DFT results

cubic perovskite PbSnO3 (Pm-3m) | MACE-MPA-0 (machine-learned potential) (remark: without LO-TO splitting) | highest zone-center phonon frequency 624 cm-1
Ag3Sn (Pm-3m, no. 221) | r2SCAN meta-GGA | density of states within about 0.2 eV of the Fermi level 0.299 states/eV per atom | mean Fermi velocity 11.88 10⁵ m/s
Hf2NbTi2C5 (R3m), -0.75% biaxial strain in the (0001) plane | r2SCAN meta-GGA | volume 11.2 Å³/atom
HfWCrC3 (P3m1, no. 156) | PET-OMat-S (machine-learned potential) | shear modulus (Hill average) 161.5 GPa | Young's modulus (Hill average) 402.3 GPa | elastic constant C11 473.5 GPa | elastic constant C12 169.7 GPa | elastic constant C13 169.0 GPa | elastic constant C33 411.5 GPa
ScBi2FeO6 (R3, no. 146) | DFT-LDA (remark: not the ground state; doubtful) | mean electron effective mass 3.01 m_e
BaSrZr2O6 (Amm2, no. 38), -1.5% uniaxial strain along [010] | DFT (PBEsol) | lattice constant a 8.337 Å | lattice constant b 5.795 Å | lattice constant c 5.935 Å | density 5.830 g/cm³ | mean distance to the nearest neighbour 2.208 Å | shortest distance from Sr to its first shell of neighbours 2.700 Å
MoSTe (R3m, no. 160) | DFT (PBEsol) | volume 20.6 Å³/atom
RbKRhF6 (F-43m, no. 216), +0.75% uniaxial strain along [001] | DFT (PBEsol) | volume 16.5 Å³/atom